Calculated properties

formula	symmetry	method	electron-phonon coupling constant λ
KCu4Se3	P4/mmm	linear response in r2SCAN	0.32
orthorhombic SrGeH	Cmcm	linear response in r2SCAN	0.57
Li2AuSn	F-43m	linear response in PBEsol	0.40
cubic ZrTaTc2	Fm-3m	linear response in PBEsol	0.43
hexagonal BaSrGa4	P6/mmm	linear response in PBEsol	0.52
hexagonal KYPt2As2	P6_3/mmc	linear response in PBEsol	1.03
LiPtH2	P4/mmm	linear response in PBEsol	0.54
SrRhAs	P213	linear response in PBEsol	0.26
cubic RhGaGe	F-43m	linear response in PBEsol	2.88
AlB2-type YB2	-	linear response in PBEsol	0.38
hexagonal Mo2PH	P6_3/mmc	linear response in PBEsol	0.27
tetragonal SrRhN	P4_2/mmc	linear response in PBEsol	0.26